At the r2SCAN level, neutral O in an interstitial position (Oᵢ) in FeIrGa [P-62m] (27-atom cell) shows an average DOS within approximately ±0.4 eV of the Fermi level of 0.399 states/eV per atom, a spin polarization near EF of -20.97 %, a net spin magnetic moment per cell of 31.01 μ_B and a largest single-site spin moment (m_max) of 3.259 μ_B.
According to SCAN+rVV10, As substituting for N (site 2 of 6) in TaW4MoN6 [P3m1] (1 in 24) has an average DOS within approximately ±0.4 eV of the Fermi level of 0.525 states/eV per atom.
At the r2SCAN+SOC level, Y-site Sc (ScY) in yttrium tetraboride (YB₄) [P4/mbm] (1 in 8) shows an average DOS within approximately ±0.4 eV of the Fermi level of 0.114 states/eV per atom.
At the PBEsol level, Cu₂Al₃ [P-3m1] shows an average DOS within approximately ±0.4 eV of the Fermi level of 0.272 states/eV per atom.
According to LDA, a neutral Ge monovacancy (VGe) in Ca₃RhGa₃Ge₂ [P-62m] (27-atom cell) has an average DOS within approximately ±0.4 eV of the Fermi level of 0.474 states/eV per atom.
At the PBEsol level, Li substituting for Cu (next to 8 Cu and 4 Ga) in AuCu5Ga2 [I4/mmm] (1 in 20) shows an average DOS within approximately ±0.4 eV of the Fermi level of 0.299 states/eV per atom.
According to TASK, Hf-site vanadium in ordered Hf₀.₅Zr₀.₅Ta₂ [F-43m] (1 in 4) has an average DOS within approximately ±0.4 eV of the Fermi level of 1.268 states/eV per atom, a spin polarization near EF of -34.43 %, a net spin magnetic moment per cell of 9.834 μ_B and a largest single-site spin moment (m_max) of 2.792 μ_B.
According to HISS, a neutral Cu-on-Pt antisite defect (CuPt) in WPt₄Cu₃ [C2/m] (32-atom cell) has an average DOS within approximately ±0.4 eV of the Fermi level of 0.293 states/eV per atom.
At the AM05 level, W substituting for Cr (site 1 of 2) in Cr3C2 [Cmcm] (1 in 18) shows an average DOS within approximately ±0.4 eV of the Fermi level of 0.748 states/eV per atom.
According to PBEsol, a neutral Ti vacancy (site 3 of 3) in Ti3VSi2Ge2 [Pmmm] (32-atom cell) has an average DOS within approximately ±0.4 eV of the Fermi level of 0.693 states/eV per atom.
According to HISS, a neutral Sc-on-Ag antisite defect (ScAg) in Sc₄Pt₂PdAg [R-3m] (32-atom cell) has an average DOS within approximately ±0.4 eV of the Fermi level of 0.526 states/eV per atom.
At the PBEsol level, In-site Sn (SnIn) in In₂AlN₂As [Imm2] (1 in 10) shows an average DOS within approximately ±0.4 eV of the Fermi level of 0.109 states/eV per atom.
At the PBEsol level, MgGa5 [R32] shows an average DOS within approximately ±0.4 eV of the Fermi level of 0.379 states/eV per atom.
According to r2SCAN, neutral N in an interstitial position (Nᵢ) in Au₄InP₁₀ [R3m] (30-atom cell) has an average DOS within approximately ±0.4 eV of the Fermi level of 0.220 states/eV per atom.
At the r2SCAN level, Fe₆IrGa [R-3m] shows an average DOS within approximately ±0.4 eV of the Fermi level of 0.507 states/eV per atom, a spin polarization near EF of -26.05 % and a largest single-site spin moment (m_max) of 2.874 μ_B.
According to LDA, CaRu₄Sn₆ [I-42m] has an average DOS within approximately ±0.4 eV of the Fermi level of 0.706 states/eV per atom.
At the r2SCAN level, a neutral Sc-on-Zr antisite defect (ScZr) in Sc₃ZrSb₂ [P-4m2] (24-atom cell) shows an average DOS within approximately ±0.4 eV of the Fermi level of 0.770 states/eV per atom.
At the v2-sregTM level, neutral Li in an interstitial position (Liᵢ) in fluorite plutonium dioxide (24-atom cell) (remark: doubtful) shows an average DOS within approximately ±0.4 eV of the Fermi level of 0.690 states/eV per atom and a spin polarization near EF of 100 %.
According to r2SCAN-L, vanadium-site P (P_V) in vanadium monoselenide (VSe) [P6₃/mmc] (1 in 18) (remark: not the ground state) has an average DOS within approximately ±0.4 eV of the Fermi level of 0.351 states/eV per atom, a spin polarization near EF of 38.66 %, a net spin magnetic moment per cell of 48.75 μ_B and a largest single-site spin moment (m_max) of 2.619 μ_B.
According to PBEsol, RuCuZn2 [C2/m] has an average DOS within approximately ±0.4 eV of the Fermi level of 0.544 states/eV per atom.
According to r2SCAN-L, Ir₄Ni₅ [I4/mmm] has an average DOS within approximately ±0.4 eV of the Fermi level of 1.478 states/eV per atom.
According to r2SCAN, Sb-site Sn (SnSb) in Cu₃SbSe₄ [P-43m] (1 in 4) has an average DOS within approximately ±0.4 eV of the Fermi level of 0.428 states/eV per atom.
According to MS0, Zr-site Hf (HfZr) (8-fold site) in Zr₅Ge₃N [P6₃/mcm] (3.33% Hf) has an average DOS within approximately ±0.4 eV of the Fermi level of 0.424 states/eV per atom.
According to r2SCAN, Ba₅As₂ [P-1] has an average DOS within approximately ±0.4 eV of the Fermi level of 0.841 states/eV per atom.